{"compound": "Pt-Co compound Pt₂Co₃", "space_group": "P-3m1", "method": "PBEsol", "density of states N(E) averaged over approximately EF ± 0.2 eV [states/eV per atom]": 1.450, "degree of spin polarisation around EF [%]": -78.94, "elastic constant C11 [GPa]": 220.5, "elastic constant C12 [GPa]": 233.7, "elastic constant C13 [GPa]": 119.7, "elastic constant C33 [GPa]": 370.5}
{"compound": "CdZn2O3", "space_group": "P3m1", "system": "+1.5% biaxial strain in the (10-10) plane", "method": "PBEsol", "strain-induced change in total energy [meV atom⁻¹]": 2.598, "average in-plane stress (tensile positive) [GPa]": 2.409}